When cubic strontium titanium oxide in Pm-3m (shear strain of +1.5% between the [001] and [110] directions) is calculated with HSE06+BSE, the reflectance at 589 nm is 18.98 % and the refractive index at 589 nm is 2.544. In the lab, unstrained SrTiO3 (cubic, Pm-3m) shows a refractive index of 2.38 (at 656.3 nm).

When Ga2TeSe2 in P1 is calculated with r2SCAN, the electron effective mass is 0.18 electron masses.

When PbRhF6 in R-3m is calculated with AM05 (remark: doubtful: the smearing may have much effect on the result), the magnetic moment is 0.1 μB per atom.

We ran PBEsol on CsHI2 in I4/mcm (-0.5% uniaxial deformation along [100]) and found that its hole mass (harmonic mean over directions) is 0.819 m_e, its energy relative to the unstrained cell is 0.032 meV/atom and its uniaxial stress, positive in tension is -0.050 GPa.

When Al2SSeTe in Cm is calculated with SevenNet-l3i5 (machine-learned potential), the lowest optical phonon at the zone centre (negative if imaginary) is 50.99 cm⁻¹.

When CsSbF4 in C2 is calculated with LDA, the electron effective mass is 1.39 electron masses.

We ran PBEsol on Co2Pt4AuPd in P4mm and found that its magnetic moment is 0.6 μB per atom.

When MgCd2Hg2S5 in R3m is calculated with HSE06, the computed smallest direct gap is 1.424 eV.

When HfSnPt2S8 in P2/m (on the lattice of TiSnPt2S8) is calculated with HSE06 (remark: doubtful), the computed band gap is 0.7 eV.

We ran PBEsol+DMFT on Pd2S in P6_3/mmc and found that its largest lasting moment of a d shell in the paramagnet is 0.040 μB, its largest instantaneous moment of a d shell is 0.828 μB and its mass enhancement of the quasiparticles is 1.089.

We ran HSE06 on Ca2ScIn3O8 in Cm and found that its computed smallest direct gap is 4.042 eV.

When InNbO4 in P2/c is calculated with revTPSS, the electron effective mass is 1.09 electron masses.

We ran LDA on Ti2SiMoC4 in P3m1 ((0001) in-plane biaxial strain of -3%, no out-of-plane cell relaxation) and found that its density of states within about 0.4 eV of the Fermi level is 0.367 states/eV per atom.

We ran PBEsol+DMFT on MnTe in P42/mnm (remark: not the ground state) and found that its largest lasting moment of a d shell in the paramagnet is 4.271 μB and its largest instantaneous moment of a d shell is 4.328 μB.

When Mo3VS8 in Pmm2 is calculated with optB88-vdW, the density of states within about 0.4 eV of the Fermi level is 0.309 states/eV per atom.

We ran HSE06 on Mg2SnZnO4 in P2/m (8 GPa) (remark: doubtful) and found that its hole mass (harmonic mean over directions) is 0.846 m_e.

When VWAl in P3m1 is calculated with PBEsol+DMFT, the largest lasting moment of a d shell in the paramagnet is 0.161 μB, the largest instantaneous moment of a d shell is 1.814 μB and the mass enhancement of the quasiparticles is 1.184.

We ran r2SCAN on tristrontium dibismuthide in P-3m1 and found that its volume is 41 Å³ per atom.

We ran OFR2 on HfTaW2Si4 in Pmmm (remark: doubtful: it includes the strain energy of another functional's geometry) and found that its formation energy is 0.0 eV per atom.

We ran PET-OMat-S (machine-learned potential) on VAu5As in P4/mmm (remark: not the ground state; without LO-TO splitting) and found that its highest zone-center phonon is 161 cm⁻¹.

We ran r2SCAN on In2Te in Fmm2 and found that its volume is 33 Å³ per atom.

We ran HSE06+D3(BJ) on magnesia in Fm-3m and found that its computed band gap is 6.4 eV. As measured, it has a band gap of 7.67 eV (ground-state structure, not zinc-blende).

We ran PBEsol on PtRhCo8 in P4/m and found that its magnetic moment is 1.4 μB per atom.

We ran HSE06 on Cu6MgGe in P4/mmm (remark: doubtful: it relaxed to a cell whose proportions differ from the given one's by over 8%; without LO-TO splitting) and found that its highest zone-center phonon is 285 cm⁻¹.